[r²SCAN] Rh2WO6 [No. 136]: number of electrons in occupied 4d states per Rh atom = 7.2, occupied Rh 4d band centre relative to E_F = -2.95 eV, number of electrons in occupied 5d states per W atom = 3.1, occupied W 5d band centre relative to E_F = -6.06 eV, number of electrons in occupied 2p states per O atom = 4.8, occupied O 2p band centre relative to E_F = -5.03 eV
[r²SCAN] Ce2Ni3OsSi4 [No. 115]: number of electrons in occupied 5d states per Os atom = 7.2, occupied Os 5d band centre relative to E_F = -2.92 eV, number of electrons in occupied 3p states per Si atom = 2.8, occupied Si 3p band centre relative to E_F = -3.55 eV